Compound; Case; Theory; Remark; Upper-bound log10 k(p→∞) at 200 °C, with k in s⁻¹; Upper-bound log10 k(p→∞) at 300 °C, with k in s⁻¹; Upper-bound log10 k(p→∞) at 400 °C, with k in s⁻¹
gas-phase reaction HfF4 → HfF3 + F; -; a collision-limit estimate on CCSD(T)//PBE0-D3(BJ); not checked against measurements; -56.7; -43.8; -34.7
the gas-phase reaction ZrCl3(NEt2) → ZrCl3 + NEt2; -; a collision-limit estimate on ωB97M(2)//PBE0-D3(BJ); not checked against measurements; -23.0; -15.6; -10.5
the gas-phase reaction RhF2 → RhF + F; -; a collision-limit estimate on ωB97M(2)//PBE0-D3(BJ); "not checked against measurements; spin-orbit coupling is treated only roughly; the program warned about an electronic state"; -31.0; -22.7; -16.9
gas-phase reaction BHF2 → BHF + F; -; a collision-limit estimate on PBE0-D3(BJ); not checked against measurements; -60.1; -46.5; -37.0
gas-phase reaction NF2Cl → NF2 + Cl; -; a collision-limit estimate on CCSD(T)//PBE0-D3(BJ); not checked against measurements; 1.0; 3.7; 5.6
gas-phase reaction Sn(GeH3)Cl3 → SnCl3 + GeH3; -; a collision-limit estimate on ωB97M(2)//PBE0-D3(BJ); not checked against measurements; -10.8; -5.7; -2.1
the gas-phase reaction Cu(triaz) → Cu + triaz; triaz: 1,3-diisopropyltriazenido; a collision-limit estimate on ωB97M(2)//PBE0-D3(BJ); not checked against measurements; -13.7; -8.3; -4.5
gas-phase reaction SeMeI → SeMe + I; -; a collision-limit estimate on ωB97M-V//PBE0-D3(BJ); "not checked against measurements; spin-orbit coupling is treated only roughly"; -1.8; 1.2; 3.3